* amorphous oxide of Ga and Zn in the atomic ratio 2:1, Ga atom (neighbours O at 1.87, 1.89 and 1.93 Å; nearest metal Ga at 2.98 Å; 3.31 Å from the defect) with the most spin in its sphere at an O vacancy holding one H (charge 0; as H on metal; the missing O was bonded to 2 Ga and 1 Zn; nearest metals Ga at 1.8 Å, Ga at 1.9 Å, Zn at 3.3 Å, Ga at 3.3 Å and Ga at 3.3 Å): LAK on r2SCAN geometries (remark: not checked against measurements; a learned potential made the glass; the structure isn't a minimum in HSE06; it may ionize in a larger cell; the isotropic part lacks core polarization; this form is never the stable one in HSE06) isotropic ⁶⁹Ga hyperfine coupling 3301 MHz, principal ⁶⁹Ga hyperfine value (smallest in size) 3234 MHz, principal ⁶⁹Ga hyperfine value (middle in size) 3234 MHz, principal ⁶⁹Ga hyperfine value (largest in size) 3437 MHz
* amorphous Ga-Zn oxide (Ga:Zn = 1:1), Ga atom (neighbours O at 1.83, 1.85, 1.86 and 1.88 Å; nearest metal Zn at 3.01 Å; 6.36 Å from the defect) at an O vacancy holding one H (charge 0; as H on metal; the missing O was bonded to 2 Ga and 2 Zn; nearest metals Zn at 1.8 Å, Ga at 2.1 Å, Zn at 2.6 Å, Ga at 2.8 Å and Zn at 3.1 Å): HSE06 on r2SCAN geometries (remark: not checked against measurements; a learned potential made the glass; it may ionize in a larger cell; this method's Ga and In couplings were 30 to 70% too small in two measured radicals; the isotropic part lacks core polarization; this form is never the stable one in HSE06) isotropic ⁶⁹Ga hyperfine coupling 71.8 MHz, principal ⁶⁹Ga hyperfine value (smallest in size) 71.2 MHz, principal ⁶⁹Ga hyperfine value (middle in size) 71.9 MHz, principal ⁶⁹Ga hyperfine value (largest in size) 72.1 MHz
* a-In–Ga–Zn–O with cation ratio In:Ga:Zn = 1:2:1, Ga atom (neighbours O at 1.83, 1.89 and 1.90 Å; H at 1.58 Å; nearest metal Zn at 3.04 Å; 1.58 Å from the defect) at an O vacancy holding one H (charge 0; as H on metal; the missing O was bonded to 2 Ga and 1 Zn; nearest metals Ga at 1.7 Å, Ga at 1.9 Å, Zn at 2.6 Å, Ga at 3.0 Å and Ga at 3.2 Å): LAK on r2SCAN geometries (remark: not checked against measurements; a learned potential made the glass; it may ionize in a larger cell; the isotropic part lacks core polarization; this form is never the stable one in HSE06) isotropic ⁶⁹Ga hyperfine coupling 590 MHz, principal ⁶⁹Ga hyperfine value (smallest in size) 570 MHz, principal ⁶⁹Ga hyperfine value (middle in size) 571 MHz, principal ⁶⁹Ga hyperfine value (largest in size) 628 MHz
* amorphous In-Ga-Zn oxide (In:Ga:Zn = 3:1:2), Ga atom (neighbours O at 1.94, 1.95, 1.99 and 2.01 Å; H at 1.65 Å; nearest metal Ga at 2.97 Å; 1.65 Å from the defect) at an O vacancy holding one H (charge 0; as H on metal; the missing O was bonded to 2 In and 1 Ga; nearest metals Ga at 1.8 Å, In at 2.4 Å, In at 2.5 Å, Ga at 3.1 Å and Zn at 3.2 Å): HSE06 on r2SCAN geometries (remark: not checked against measurements; a learned potential made the glass; it may ionize in a larger cell; this method's Ga and In couplings were 30 to 70% too small in two measured radicals; the isotropic part lacks core polarization; this form is never the stable one in HSE06) isotropic ⁶⁹Ga hyperfine coupling 229 MHz, principal ⁶⁹Ga hyperfine value (smallest in size) 214 MHz, principal ⁶⁹Ga hyperfine value (middle in size) 215 MHz, principal ⁶⁹Ga hyperfine value (largest in size) 256 MHz